Q: What does DFT (r2SCAN) give for orthorhombic AgC3N4H2 in Pna2_1, no. 33?
A: The electronic dielectric constant is 3.40, the lowest optical phonon frequency ω_opt(Γ) is 15 cm^-1, the highest Γ-point phonon frequency including LO–TO splitting is 3230 cm^-1 and the mean wavenumber of the polar vibrational modes is 70 cm^-1.

Q: What does DFT (r2SCAN) give for the (001) surface of AgAl3As2Te2 in P-4m2 (remark: may be polar)?
A: The surface energy is 0.85 J m-2.

Q: What does DD-r2SCANH with spin-orbit coupling give for Zn4SeS3 in R3m?
A: The lowest direct band-to-band transition energy minus band gap in DD-r2SCANH is 0.00 eV.

Task: estimate the r2SCAN+rVV10 result for AgHg2InTe4 in I-42m.
Answer: enthalpy of formation -0.24 eV/atom

Q: What does DFT (r2SCAN) give for orthorhombic Sc3HfN4 in Cmmm, no. 65?
A: The net spin moment is 0.00 Bohr magnetons per atom.

Task: estimate the r2SCAN+rVV10 result for CuHg2GaS4 in I-4.
Answer: mass density 6.35 g/cc, decomposition energy (negative if stable) 20 meV per atom and cohesive energy per atom 3.08 eV/atom

Task: estimate the DFT (r2SCAN) result for orthorhombic CaAuIn in Pnma, no. 62.
Answer: net spin moment 0.00 Bohr magnetons per atom

Task: estimate the DFT (r2SCAN) result for orthorhombic AcTaO4 in Cmc2_1, no. 36.
Answer: BTE-calculated LTC along the a axis at 300 K using r2SCAN 5.31 W m⁻¹ K⁻¹, BTE-calculated b-direction phonon thermal conductivity κph at 300 K in r2SCAN 1.42 W m⁻¹ K⁻¹, c-axis κ_lat at 300 K from first-principles Boltzmann transport (r²SCAN) 2.55 W m⁻¹ K⁻¹, r2SCAN BTE mean free path Λ50 at 50% thermal conductivity accumulation at 300 K 6.7 nm, r2SCAN-BTE orientationally averaged lattice thermal conductivity at 300 K in the isotopically pure limit 3.09 W m⁻¹ K⁻¹ and four-phonon contribution to the total scattering rate of heat-carrying phonons at 300 K (BTE, r2SCAN) 10.2 %

Q: What does Boltzmann equation in r2SCAN give for monoclinic Ba3B2S6 in C2/c, no. 15?
A: The off-diagonal fraction κOD/κL at 300 K (BTE, r2SCAN) is 10.51 %, the ratio of largest to smallest principal lattice thermal conductivity at 300 K from the phonon Boltzmann equation at the r²SCAN level is 1.27, the lattice thermal conductivity along the least conductive direction at 300 K (BTE, r2SCAN) is 1.25 W m⁻¹ K⁻¹, the mean ratio of phonon line width to phonon frequency at 300 K (DFT-BTE, r2SCAN) is 2.58 % and the r²SCAN-calculated mean κph at 300 K is 1.41 W m⁻¹ K⁻¹.

Q: What does phonons alone in r2SCAN, at 300 K give for Nb5Cu4Si4 in I4/m?
A: The electronic mean free path ℓ at T = 300 K from r²SCAN, with any spin–orbit coupling correction included is 8.3 nm and the r2SCAN electron-phonon resistivity at 300 K, SOC-corrected where applicable is 35.77 μΩ cm.

Task: estimate the r2SCAN+U result for NaTiF4 in Pbcn.
Answer: bulk modulus B 53 GPa

Q: What does r2SCAN+rVV10 give for TiVSnC in P-3m1?
A: The net spin moment is 0.00 Bohr magnetons per atom.

Q: What does DFT (r2SCAN) give for tetragonal Cs2GeI2Cl4 in I4/mmm, no. 139?
A: The mass density is 3.88 g/cc, the decomposition energy (negative if stable) is 36 meV per atom and the cohesive energy per atom is 2.84 eV/atom.

Task: estimate the hybrid DFT (HSE06) result for orthorhombic MgBe2Se3 in Cmc2_1, no. 36 (temperature: 300).
Answer: HSE06 lattice thermal conductivity κ_lat in the c direction at 300 K from the phonon Boltzmann equation 20.76 W m⁻¹ K⁻¹ and HSE06 gain in phonon thermal conductivity at 300 K on removing isotope scattering 12.4 %

Q: What does DFT (r2SCAN) give for AgCd2InS4 in I-42m?
A: The enthalpy of formation is -0.69 eV/atom.

Task: estimate the a photodiode's simulation (drift-diffusion, with HSE06's gap and AMSET on r2SCAN's bands) result for monoclinic HfTeO5 in C2/c, no. 15.
Answer: PD bandwidth 3.72 GHz, η × f_3dB 3.72 GHz, photodiode saturation current density 395.3 A/cm² and QE at 193 nm 100 %